First-principles data

polar orthorhombic (Pca21) ZrO₂ with Mg on 3.12% of the cation sites and W on 3.12% of the cation sites, relaxed lattice parameters and positions (zero stress), one Zr₃₀MgWO₆₄ SQS, no configurational averaging / LDA (remark: not checked against measurements) / average high-frequency dielectric constant ε_∞ 5.54
isolated Li⁰–S⁰ atom pair, lowest state found, referenced to the free atoms / scalar-relativistic Hartree-Fock (remark: not checked against measurements) / potential energy of interaction with the atoms 1.2 Å apart 8.604 eV / potential energy of interaction with the atoms 1.3 Å apart 5.359 eV / potential energy of interaction with the atoms 1.4 Å apart 3.016 eV / potential energy of interaction with the atoms 1.5 Å apart 1.371 eV / potential energy of interaction with the atoms 1.6 Å apart 0.251 eV